The N_O–Ta_Hf pair in monoclinic hafnium(IV) oxide in P21/c (4-coordinate O site, mean O–Hf bond length 2.20 Å, spin-only moments 1 μB (charge -1) and 2 μB (charge -2)) was studied in DFT (r2SCAN) (remark: the pair isn't bound at some charges; one charge would lose its carrier to a band; from an extrapolated curve; such barriers missed their lab check, and real ones can be far lower), where its Marcus barrier for electron capture in charge state -1 equals 0.20 eV.
The Se_Si–Ni_i pair in diamond cubic elemental silicon (overall spin moment 0 μB when the defect charge is +2, 1 μB when it is +1) was studied in hybrid DFT (HSE06) (remark: such barriers missed their lab check, and real ones can be far lower), where its Marcus barrier for electron capture in charge state +2 equals 1.73 eV.
Within HISS, the Si_Ga–V_Ga pair in wurtzite gallium mononitride (overall spin moment 2 μB when the defect charge is 0, 1 μB when it is -1) (remark: the spin is unsure; such barriers missed their lab check, and real ones can be far lower) is found to have a Marcus barrier for electron capture in charge state 0 of 0.68 eV and a hole capture barrier from Marcus theory (initial charge state -1) of 0.50 eV.
Within DD-r2SCAN, N_O in C-type scandium sesquioxide (overall spin moment 2 μB when the defect charge is +3, 1 μB when it is +2) (remark: one charge is never the lowest (negative U); such barriers missed their lab check, and real ones can be far lower) is found to have a Marcus barrier for electron capture in charge state +3 of 2.35 eV and a hole capture barrier from Marcus theory (initial charge state +2) of 0.01 eV.
Within DD-r2SCAN, the N_As–V_As pair in zinc blende gallium monoarsenide (overall spin moment 0 μB when the defect charge is +1, 1 μB when it is 0) (remark: one charge is never the lowest (negative U); such barriers missed their lab check, and real ones can be far lower) is found to have a Marcus barrier for electron capture in charge state +1 of 0.00 eV, a hole capture barrier Eb (classical, CCD, initial charge state q = 0) of 0.08 eV and a hole capture barrier from Marcus theory (initial charge state 0) of 0.03 eV.
The Mg_Si–Mg_Si pair in 4H-carborundum in P63mc (one Si(h) and one Si(k) site, total magnetic moment 3 μB in charge state -1 and 2 μB in charge state -2, metastable configuration for charge -2) was studied in DFT (r2SCAN) (remark: the spin is unsure; the pair isn't bound at some charges; such barriers missed their lab check, and real ones can be far lower), where its hole capture barrier from Marcus theory (initial charge state -2) equals 0.43 eV.
Within DFT (r2SCAN), Co_Al in α-aluminum(III) oxide in R-3c (M_tot = 2 μ_B at q = 0, M_tot = 3 μ_B at q = -1, metastable state at q = 0) (remark: a lower electronic state was found; such barriers missed their lab check, and real ones can be far lower) is found to have a hole capture barrier from Marcus theory (initial charge state -1) of 0.24 eV.
Within DD-r2SCAN, Pt_Ga in zinc blende gallium monophosphide in F-43m (overall spin moment 0 μB when the defect charge is -1, 1 μB when it is -2) (remark: the spin is unsure; a lower electronic state was found; other motions may carry the capture; the carrier changes its orbital on the way; such barriers missed their lab check, and real ones can be far lower) is found to have a hole capture barrier from Marcus theory (initial charge state -2) of 1.53 eV.
Within DFT (r2SCAN), substitutional vanadium on the Al site in rhombohedral lanthanum aluminium oxide (overall spin moment 1 μB when the defect charge is +1, 2 μB when it is 0) (remark: the carrier changes its orbital on the way; such barriers missed their lab check, and real ones can be far lower) is found to have a Marcus barrier for electron capture in charge state +1 of 0.40 eV, a hole capture barrier Eb (classical, CCD, initial charge state q = 0) of 0.67 eV and a hole capture barrier from Marcus theory (initial charge state 0) of 0.51 eV.
Ni_Zr in monoclinic zirconium(IV) oxide (overall spin moment 2 μB when the defect charge is -2, 1 μB when it is -3) was studied in HISS (remark: the carrier changes its orbital on the way; one vibration describes it poorly; from an extrapolated curve; such barriers missed their lab check, and real ones can be far lower), where its Marcus barrier for electron capture in charge state -2 equals 0.23 eV.
Mn_Sn in rutile tin(IV) oxide (overall spin moment 4 μB when the defect charge is +1, 3 μB when it is 0) was studied in hybrid DFT (HSE06) (remark: the carrier changes its orbital on the way; from an extrapolated curve; such barriers missed their lab check, and real ones can be far lower), where its Marcus barrier for electron capture in charge state +1 equals 0.57 eV, its hole capture barrier Eb (classical, CCD, initial charge state q = 0) equals 0.12 eV and its hole capture barrier from Marcus theory (initial charge state 0) equals 0.13 eV.